Computed values

Within HSE06, the (001) strontium monoaluminate surface (P21) (outermost layer SrO, subsurface SrO, from the bulk band edges) is found to have an IP of 6.53 eV.

Within r2SCAN+rVV10, the (001) C6H15NO8 surface (P21) (outermost layer H (out of CH), subsurface H, N, a half-occupied layer of H, a half-occupied layer of H, H, C, C (out of CH) and H2O, from the bulk band edges) is found to have an IP of 4.75 eV.

the (100) Ca4GeSe5 surface (I4) (outermost layer a half-occupied layer of GeSe, subsurface CaSe, from the bulk band edges) was studied in r2SCAN+rVV10, where its IP equals 4.91 eV.

Within HSE06, the (101) stannite copper iron tin sulphide surface (outermost layer a half-occupied layer of Sn, subsurface S, from the bulk band edges) is found to have an IP of 5.92 eV.

Within HSE06, the (100) surface of MnAl2O4 spinel (Fd-3m) (ending in half a plane of Mn over 2 O, from the bulk band edges) is found to have an IP of 5.93 eV.

the (101) SnMgCu2Te4 surface (I-42m) (outermost layer a half-occupied layer of Mg, subsurface Te, from the bulk band edges) was studied in HSE06, where its IP equals 5.64 eV.

the (111) mawsonite SnFe2Cu6S8 surface (outermost layer Cu4FeS4, subsurface Cu2FeSnS4, from the bulk band edges) was studied in HSE06, where its IP equals 5.96 eV.

the (110) ordered Cd0.5Zn0.5SiAs2 surface (I-4) (outermost layer As, subsurface ZnSi, from the bulk band edges) was studied in HSE06, where its IP equals 5.47 eV.

Within HSE06, the (001) face of lecontite (NH4NaSO4·2H2O) (outermost layer H, subsurface H and 2 O, from the bulk band edges) is found to have an IP of 7.90 eV.

Within HSE06, the (110) ordered PbZr0.5Ti0.5O3 surface (I4mm) (outermost layer ZrTiO4, subsurface Pb2O2, from the bulk band edges) is found to have an IP of 5.58 eV.

Within r2SCAN, the (100) orthorhombic dibarium silicate surface (Pnma) (outermost layer Ba, subsurface 3 O, Si and BaO, from the bulk band edges) is found to have an IP of 5.30 eV.

Within r2SCAN+rVV10, the (0001) surface of BN (P63/mmc) (ending in BN over BN, from the bulk band edges) is found to have an IP of 5.68 eV.

Within r2SCAN, the (100) monoclinic caesium hydrogen sulphate surface (outermost layer O, subsurface H, from the bulk band edges) is found to have an IP of 7.39 eV.

the (001) V2ZnNa2O7 surface (P-421m) (outermost layer 2 Na, subsurface 2 O, from the bulk band edges) was studied in r2SCAN, where its IP equals 5.69 eV.

The (11-20) surface of Li2BeF4 (R-3) (ending in half a plane of F over 2 F and Li2Be, from the bulk band edges) was studied in HSE06, where its IP equals 10.95 eV.

the (0001) MgSr2H6 surface (P-3m1) (outermost layer Sr, subsurface 3 H, from the bulk band edges) was studied in r2SCAN, where its IP equals 3.82 eV.

The (001) surface of Sr3Mn2O7 (I4/mmm) (ending in O over Sr, from the bulk band edges) was studied in HSE06, where its IP equals 4.36 eV.

Within r2SCAN, the (21-31) phenacite-type lithium orthomolybdate surface (outermost layer Li, subsurface Li and O, from the bulk band edges) is found to have an IP of 7.42 eV.

Within r2SCAN, the (110) surface of Pr2TiO5 (Pnma) (ending in half a plane of O over Pr, Pr, Ti, 3 O, 3 O, Ti, Pr, Pr, 4 O and Pr, from the bulk band edges) (remark: 4f levels left out) is found to have an IP of 5.83 eV.

The (10-11) surface of Ba6SrZr(BO3)6 (R-3) (ending in Ba over 2 O, from the bulk band edges) was studied in HSE06, where its IP equals 4.93 eV.

the (101) ordered CuIn0.5Al0.5S2 surface (I-4) (outermost layer Cu, subsurface S and Cu, from the bulk band edges) was studied in HSE06, where its IP equals 6.06 eV.

the (110) C10H10Cl4MnN2 surface (C2/c) (outermost layer HCl, subsurface Mn, from the bulk band edges) was studied in r2SCAN+rVV10, where its IP equals 6.06 eV.

Within r2SCAN+rVV10, the (101) Zr2Ba3Se7 surface (I4/mmm) (outermost layer a half-occupied layer of Ba, subsurface Se, from the bulk band edges) is found to have an IP of 4.34 eV.

The (110) surface of CaO2 (C2/c) (ending in CaO over 2 O, from the bulk band edges) was studied in HSE06, where its IP equals 5.30 eV.